Relaxed structures from a DFT study of one impact of a neutral 25 eV F atom on fluorinated monoclinic HfO2(-111), with 18.3 F per nm²; incident along the normal, aimed at a point 0.1 Å from the highest Hf atom, on a line that passes 0.54 Å from F 1.8 Å above the top and 0.10 Å from Hf at the top

They can include metastable forms, forms that only their symmetry keeps from distorting, and reference structures, such as a clean host or a free molecule. Many lattices were held, and may come from another functional. Learned potentials proposed many of the starting structures, and made any amorphous part.

A slab after an impact (48 F, 36 Hf and 48 O atoms), relaxed in r2SCAN with the first 45 atoms held:
132
Lattice="11.8704 0 0 -4.9449 11.0328 0 0 0 24.8" pbc="T T F"
F 9.338 1.95 2.002
F 3.736 5.632 2
F -1.868 9.308 2
F 6.496 1.331 2.55
F 0.893 5.012 2.549
F 7.156 8.689 2.55
F 2.478 2.905 2.79
F 8.741 6.584 2.793
F 3.136 10.257 2.793
F -0.059 2.375 2.91
F 6.208 6.051 2.912
F 0.603 9.726 2.913
F 7.902 3.656 3.112
F 2.297 7.333 3.113
F -3.308 11.009 3.113
F 10.588 0.273 3.436
F 4.982 3.952 3.436
F -0.624 7.63 3.437
O 4.238 0.622 3.831
Hf 9.644 2.478 3.787
O -1.368 4.301 3.831
Hf 4.039 6.155 3.787
O 4.898 7.978 3.832
Hf -1.566 9.832 3.787
Hf 6.326 0.195 4.047
Hf 0.721 3.875 4.045
Hf 6.986 7.552 4.046
Hf 3.796 2.488 4.232
Hf -1.809 6.166 4.234
Hf 4.457 9.844 4.234
F 8.348 0.873 4.5
F 2.743 4.551 4.499
F -2.862 8.229 4.502
Hf 0.484 0.349 4.714
Hf 6.749 4.027 4.713
Hf 1.144 7.705 4.713
F 1.806 2.053 4.871
O 5.873 2.157 4.941
F 8.072 5.729 4.874
O 0.267 5.835 4.941
F 2.467 9.407 4.875
O 6.533 9.512 4.942
O -0.677 2.062 5.205
O 5.588 5.74 5.205
O -0.017 9.419 5.206
O 2.887 6.908 5.441
O 8.506 3.232 5.456
O -2.709 10.591 5.457
O 3.816 2.874 6.181
O -1.798 6.576 6.183
O 4.465 10.278 6.19
O 6.624 0.216 6.543
O 0.997 3.875 6.488
O 7.239 7.562 6.485
O 0.207 0.256 6.82
O 6.484 3.916 6.814
O 0.873 7.606 6.827
Hf 5.514 1.978 7.136
Hf -0.114 5.657 7.115
Hf 6.13 9.352 7.151
O 4.219 0.417 7.32
Hf -0.276 2.311 7.272
O -1.4 4.11 7.298
Hf 5.957 5.999 7.272
O 4.846 7.778 7.287
Hf 0.375 9.678 7.307
O 9.641 1.695 7.506
Hf 8.541 3.467 7.494
O 4.004 5.359 7.469
Hf 2.919 7.147 7.496
O -1.581 9.032 7.486
Hf -2.678 10.796 7.518
Hf 2.797 3.771 7.726
Hf -2.871 7.502 7.719
Hf 8.406 0.105 7.799
O 1.786 1.811 8.002
O 8.004 5.522 7.974
O 2.421 9.209 8.017
O 1.645 5.569 8.323
O -3.972 9.265 8.328
O 7.284 1.932 8.426
O 4.523 2.915 8.664
O -1.169 6.608 8.691
O 5.059 10.181 8.722
O -0.212 2.598 9.312
O 5.895 6.21 9.319
O 0.336 9.793 9.385
O 3.095 7.29 9.624
O 8.898 3.766 9.674
O -2.331 10.998 9.66
O 2.384 3.545 9.847
O 8.579 7.294 9.828
F -0.098 4.912 10.047
Hf 7.599 5.463 10.036
O 2.976 10.945 9.989
F 0.159 0.047 10.053
Hf 1.473 1.698 10.065
Hf 2.078 9.088 10.096
F 6.484 3.615 10.432
F 6.174 8.514 10.431
F 5.382 1.228 10.45
Hf 2.034 5.543 10.549
O 9.8 1.519 10.566
F 0.707 7.274 10.621
Hf 7.796 1.892 10.652
Hf 4.388 3.192 10.743
Hf -1.351 6.797 10.683
O 4.028 5.127 10.821
Hf -3.665 9.208 10.843
Hf -1.284 3.385 10.938
Hf 5.131 10.602 10.873
O -1.545 8.713 11.044
Hf 4.79 6.971 11.173
F 3.898 8.953 11.236
Hf -0.763 10.606 11.155
F 3.083 1.745 11.436
F 9.004 5.606 11.493
F 0.283 2.288 11.746
F 6.498 5.882 11.705
F 1.083 9.629 11.761
F 2.788 6.881 11.995
F -2.788 10.612 12.021
F 8.968 3.154 12.14
F 1.628 4.553 12.135
F -0.767 5.393 12.133
F 6.673 10.107 12.102
F 7.022 1.469 12.299
F 8.146 8.018 12.318
F 4.995 3.216 12.54
F 4.255 11.018 12.523
F 4.473 0.104 12.94
F 5.151 7.508 12.946
